1. ZrCoGe (P4/nmm): r²SCAN Curie temperature 193 K, spin wave stiffness 710 meV Å², exchange stiffness 5.3 pJ/m
2. Zr$_3$Rh$_2$AuZn$_3$ (P-62m): r²SCAN field gradient Vzz (Au) 21.2 ×10²¹ V/m², field gradient's asymmetry (Au) 0.00, quadrupole coupling size (Au) 281 MHz, highest NQR line (Au) 140 MHz